DFT results

amorphous Si3N4 with surface densities of 4.3 NH2 and 4.3 NH per nm², reaction N-H* + Mo(MeCp)(CO)2(NO) → N-Mo(CO)2(NO)* + MeCpH (Mo(MeCp)(CO)2(NO) = dicarbonyl(methylcyclopentadienyl)(nitrosyl)molybdenum), 10 Pa gas pressure, 1.16 nm² cell
functional: transition-state theory on rev-vdW-DF2//r2SCAN+rVV10
remark: this method missed its lab check on sticking probabilities; its edge-sharing tetrahedra may be unusually reactive; one patch of a glass that a learned potential made; the slab has a lower form; with estimated vibrations
common logarithm of the forward reaction rate coefficient (per second, from the adsorbed state) at 250 °C: -1.2